Simulation summary

Within r2SCAN+rVV10, a lone Au adatom on 1.5% biaxially compressed Pt(111) (remark: the program warned about an electronic state) is found to have a minimum adatom–Pt distance in the ground-state adsorption geometry of 2.66 Å, a zad − z_top(clean) at the lowest-energy site of 2.07 Å, a Bader charge in the ground-state adsorption site of 0.04 e, a magnitude of the adatom's Hirshfeld magnetic moment (spin only) at the lowest-energy site of 0.00 μ_B and a hcp−fcc hollow-site energy difference of 0.108 eV.